Computed values

At the AM05 level, RhPtAl2 (space group P4/mmm, #123) shows a mean density of states in a window of roughly ±0.2 eV centred on E_F of 0.398 states/eV per atom and a ⟨v_F⟩ of 6.238 10⁵ m/s.